Simulation summary

We ran GGA-PBEsol on the (110) facet of Mn-Ru-Co-Sn compound MnRuCoSn (space group F-43m) (4.3 Å film) and found that its net magnetic moment μ is 0.94 μB per atom. When Bi substituting for Nb in Ca5NbN4F2 (space group Amm2) (1 in 4) is calculated with GGA-PBEsol (remark: doubtful: the cell isn't fully relaxed), the energy of substitution is 4.82 eV. We ran rev-vdW-DF2 on the (001) surface of Pb2PdCl6 (space group P21/c) (4.0 Å film) and found that its calculated Eg is 1.63 eV. We ran r2SCAN+D3(BJ) on Mo4S2Se3Te3 (space group P1) and found that its unit cell dimension a is 3.351 angstrom, its b-axis length is 5.772 angstrom and its c lattice constant is 13.87 angstrom. When SrPtPoO6 (11-20) (space group P312) (10.8 Å film) is calculated with rMS-RPBEl, the calculated Eg is 0.67 eV. When a substitutional Mn impurity at the Sc site (Mn_Sc) in Y-Sc-Pt compound YScPt2 (space group Fm-3m) (1 in 8) is calculated with r²SCAN, the unit cell dimension a is 6.765 angstrom, the mean distance between the dopant and its 8 nearest neighbours is 3.011 angstrom and the change in average atomic volume is -0.615 %. When a substitutional Rb impurity at the Cs site (Rb_Cs) in Cs2MgSnTe4 (cesium magnesium tin telluride) (space group I-42m) (1 in 8) is calculated with DD-r2SCANH, the calculated largest energy gap near the Fermi level is 2.335 eV and the calculated electronic gap between occupied and empty levels is 2.335 eV. We ran HSE12s on a neutral vacant Ta site (Va_Ta) in Ti-Ta-Al compound TiTaAl2 (space group P4/mmm) (32-atom cell) and found that its near-Fermi-level density of states (DOS, window half-width ≈ 0.4 eV) is 0.478 states/eV per atom. We ran r²SCAN on the (010) facet of Ag2ZnIn2S5 (silver zinc indium sulfide) (space group Cm) (6.0 Å film) and found that its calculated Eg is 0.24 eV. We ran r²SCAN on GaSiTe4 (space group I-4) and found that its near-Fermi-level density of states (DOS, window half-width ≈ 0.4 eV) is 0.614 states/eV per atom. When a substitutional Ga impurity at the Si site (Ga_Si) in MgCu2SiTe4 (space group I-42m) (1 in 4) is calculated with r²SCAN, the unit cell dimension a is 6.118 angstrom, the c lattice constant is 11.93 angstrom, the mean distance between the dopant and its 4 nearest neighbours is 2.624 angstrom and the change in average atomic volume is 0.453 %. We ran r²SCAN on RbTlIn2Cl4 (rubidium thallium indium chloride) (space group P2/m) and found that its Debye temperature from elastic constants is 127.0 K. We ran MS1 on a neutral Si-on-Au antisite (Si_Au) in YAuSi (yttrium gold silicide) (space group P-6m2) (36-atom cell) and found that its near-Fermi-level density of states (DOS, window half-width ≈ 0.4 eV) is 0.466 states/eV per atom. We ran GGA-PBEsol on BeAg2SnS4 (beryllium silver tin sulfide) (space group I-4) (remark: without LO-TO splitting) and found that its top zone-centre optical mode is 520 cm^-1. We ran r²SCAN on Ta3MoSi2 (tantalum molybdenum silicide) (space group Fmm2) and found that its cell volume per atom is 15.6 Å3/atom. We ran MACE-MPA-0 (machine-learned potential) on Si substituting for Al (next to 6 Al and 8 Ru) in Ru3AuAl4 (space group Pmmm) (1 in 16) and found that its energy of substitution is 0.15 eV. We ran GGA-PBEsol on Pb substituting for In in La3RhPt2In3 (space group P31m) (1 in 9) and found that its near-Fermi-level density of states (DOS, window half-width ≈ 0.4 eV) is 0.685 states/eV per atom. We ran rMS-RPBEl on the (001) facet of Ta-Cr-Mn compound Ta6Cr5Mn (space group Immm) (13.0 Å film) (remark: doubtful: it includes the strain energy of another functional's geometry) and found that its surface energy γ is 3.01 J m⁻². We ran r²SCAN on the (001) facet of Fe-Pd-Ni compound Fe4PdNi7 (space group P-1) (12.3 Å film) and found that its near-Fermi-level density of states (DOS, window half-width ≈ 0.2 eV) is 0.793 states/eV per atom, its near-EF spin polarization is -61.29 % and its largest on-site spin moment is 3.303 Bohr magnetons. We ran HSE06 on strontium zincate (010) (space group Pnma) (5.0 Å film) and found that its surface energy γ is 1.46 J m⁻². When Y substituting for In (site 1 of 2) in In2GaAl5N8 (space group Cm) (1 in 4) is calculated with HSE06, the calculated largest energy gap near the Fermi level is 3.423 eV and the calculated electronic gap between occupied and empty levels is 3.423 eV. We ran optB88-vdW on a two-dimensional crystal of RhTeCl (space group C2/m) (1 layer) and found that its reciprocal of the direction-averaged inverse hole effective mass is 5.623 m₀. We ran GGA-PBEsol on the Ti-Cu-Al compound Ti2CuAl (space group P2_1/m) and found that its near-Fermi-level density of states (DOS, window half-width ≈ 0.2 eV) is 0.747 states/eV per atom. We ran optB88-vdW on Au2AlGaS4 (gold aluminum gallium sulfide) (space group I222) and found that its cell volume per atom is 21.9 Å3/atom. We ran r2SCAN+D3(BJ) on a sheet of InGaSe2 (space group C2/m) (1 layer) and found that its EA is 3.96 eV. When a substitutional Al impurity at the Ge site (Al_Ge) (6-fold site) in TiV3C2Ge2 (space group P3m1) (1 in 8) is calculated with LDA, the near-Fermi-level density of states (DOS, window half-width ≈ 0.4 eV) is 0.612 states/eV per atom. We ran HSEsol on In2S2Se (space group R-3m) and found that its calculated Eg is 1.10 eV. When the (010) facet of Na2Cu2CrTe4 (sodium copper chromium telluride) (space group C2/m) (7.9 Å film) is calculated with LDA, the near-Fermi-level density of states (DOS, window half-width ≈ 0.2 eV) is 0.238 states/eV per atom, the near-EF spin polarization is 90.96 % and the largest on-site spin moment is 3.599 Bohr magnetons. We ran GGA-PBEsol on the (100) facet of Hf4NiGe (hafnium nickel germanide) (space group I422) (12.9 Å film) and found that its surface energy γ is 2.32 J m⁻². When a (100) slab of BiAlO3 (bismuth aluminum oxide) (about 8 Å thick (on the ordered crystal's own axes), with La for the outermost Bi) is calculated with HLE17, the ionization potential (IP) is 7.28 eV. When a neutral vacant C site (Va_C) in RbAmCO5 (space group P6_3/mmc) (48-atom cell) is calculated with PBEsol+SOC, the total spin moment per cell is 18.49 Bohr magnetons, the largest on-site spin moment is 3.831 Bohr magnetons and the maximum absolute local orbital moment is 1.625 Bohr magnetons. We ran GGA-PBEsol on the Co-Mg-Zn compound CoMg4Zn4 (space group P-6) and found that its cell volume per atom is 16.3 Å3/atom.